First-principles data

When Ge–Te–Se glass (24 at.% Ge, 45.6 at.% Te and 30.4 at.% Se) is calculated with a learned potential, the density is 4.824 g/cc, the number density is 29.16 atoms/nm³ and the mean coordination number ⟨r⟩ is 2.544.
When Ge–Te–S glass (26 at.% Ge, 45 at.% Te and 29 at.% S) is calculated with r2SCAN with HSE06's shift (remark: a learned potential made the glass), the n at 1550 nm is 3.452.
We ran r2SCAN meta-GGA on amorphous Si31As19Se37Te13 (remark: a learned potential made the glass) and found that its low-frequency dielectric constant is 8.15.
When Si0.345C0.19N0.466:H glass (42 at.% H, 1.879 g/cc) is calculated with r2SCAN meta-GGA (remark: a learned potential made the glass), the low-frequency dielectric constant is 4.86.
When Si0.244B0.359N0.397:H glass (22 at.% H, 2.561 g/cc) is calculated with r2SCAN+rVV10 (remark: a learned potential made the glass), the E-modulus is 203 GPa, the mean bond distance is 1.685 Å, the energy of formation ΔEf is -0.484 eV per atom and the pressure (p) is 8.9 GPa.
When non-crystalline Fe–Ni–Zr–B (41 at.% Fe, 30 at.% Ni, 7 at.% Zr and 22 at.% B) is calculated with r2SCAN meta-GGA (remark: a learned potential made the glass), the density is 7.595 g/cc, the mean coordination is 11.9, the mean bond distance is 2.473 Å and the energy of formation ΔEf is -0.0948 eV per atom.
When SiBLiOx glass (Si:B:Li = 48:27:25) is calculated with r2SCAN+rVV10 (remark: a learned potential made the glass), the density is 2.191 g/cc, the E-modulus is 59.5 GPa, the mean number of nearest neighbours around a cation is 3.69, the mean bond distance is 1.655 Å and the energy of formation ΔEf is -2.76 eV per atom.
We ran r2SCAN with HSE06's shift on Si-Y-Al-O-N glass (cation ratio Si:Y:Al = 45:31:24, N/(N+O) = 0.3) (remark: a learned potential made the glass) and found that its calculated Tauc band gap is 4.95 eV and its n at 633 nm is 1.865.
When amorphous Zr72B28 is calculated with r2SCAN meta-GGA (remark: a learned potential made the glass), the density is 6.201 g/cc, the mean coordination is 11.5, the mean bond distance is 2.940 Å and the energy of formation ΔEf is -0.183 eV per atom.
We ran r2SCAN meta-GGA on non-crystalline Co–Zr–Fe–B (82 at.% Co, 7 at.% Zr, 5 at.% Fe and 6 at.% B) (remark: a learned potential made the glass) and found that its density is 8.441 g/cc, its mean coordination is 12.3, its mean bond distance is 2.530 Å and its energy of formation ΔEf is 0.0441 eV per atom.
We ran r2SCAN with HSE06's shift on SiLaBYOx glass (Si:La:B:Y = 62:17:16:5) (remark: a learned potential made the glass) and found that its n at 633 nm is 1.621.
We ran r2SCAN meta-GGA on non-crystalline Fe–Y–B (65 at.% Fe, 20 at.% Y and 15 at.% B) (remark: a learned potential made the glass) and found that its density is 6.270 g/cc, its mean bond distance is 2.695 Å and its energy of formation ΔEf is 0.0494 eV per atom.
When amorphous Nb81W19 oxide is calculated with r2SCAN with HSE06's shift (remark: a learned potential made the glass), the calculated Tauc band gap is 4.02 eV.
We ran r2SCAN with HSE06's shift on SiKGeOx glass (Si:K:Ge = 50:30:20) (remark: a learned potential made the glass) and found that its calculated Tauc band gap is 5.35 eV and its n at 633 nm is 1.505.
When HfYSiOx glass (Hf:Y:Si = 60:34:6) is calculated with r2SCAN meta-GGA (remark: a learned potential made the glass), the low-frequency dielectric constant is 19.7.
When amorphous Si94Ti6 oxide is calculated with r2SCAN meta-GGA (remark: a learned potential made the glass), the per-atom formation energy is -2.93 eV per atom.
We ran r2SCAN meta-GGA on non-crystalline Co–Fe–Nb–B (39 at.% Co, 35 at.% Fe, 12 at.% Nb and 14 at.% B) (remark: a learned potential made the glass) and found that its density is 8.067 g/cc, its mean coordination is 12.2, its mean bond distance is 2.531 Å and its energy of formation ΔEf is 0.0304 eV per atom.
We ran r2SCAN meta-GGA on In–Ge–Si–Se glass (11 at.% In, 25 at.% Ge, 20 at.% Si and 44 at.% Se) (remark: a learned potential made the glass) and found that its low-frequency dielectric constant is 17.9.
When SiNaBOx glass (Si:Na:B = 62:29:9) is calculated with r2SCAN meta-GGA (remark: a learned potential made the glass), the low-frequency dielectric constant is 5.17.
We ran r2SCAN+rVV10 on SiBaAlZrOx glass (Si:Ba:Al:Zr = 58:26:8:8) (remark: a learned potential made the glass) and found that its density is 3.557 g/cc, its E-modulus is 58.0 GPa, its mean number of nearest neighbours around a cation is 4.98, its mean bond distance is 2.115 Å and its energy of formation ΔEf is -3.17 eV per atom.
When HfLuOx glass (Hf:Lu = 50:50) is calculated with r2SCAN with HSE06's shift (remark: a learned potential made the glass), the calculated Tauc band gap is 5.40 eV and the n at 633 nm is 2.012.
When Si-Al-O-N glass (cation ratio Si:Al = 91:9, N/(N+O) = 0.48) is calculated with r2SCAN+rVV10 (remark: a learned potential made the glass), the density is 2.746 g/cc, the E-modulus is 159 GPa, the mean number of nearest neighbours around a cation is 4.00, the mean bond distance is 1.703 Å and the energy of formation ΔEf is -1.96 eV per atom.
When TiBiLaOx glass (Ti:Bi:La = 70:19:11) is calculated with r2SCAN with HSE06's shift (remark: a learned potential made the glass), the calculated Tauc band gap is 3.83 eV and the n at 633 nm is 2.391.
We ran r2SCAN meta-GGA on non-crystalline Co–Fe–B (42 at.% Co, 34 at.% Fe and 24 at.% B) (remark: a learned potential made the glass) and found that its density is 7.780 g/cc, its mean coordination is 12.2, its mean bond distance is 2.420 Å and its energy of formation ΔEf is -0.0113 eV per atom.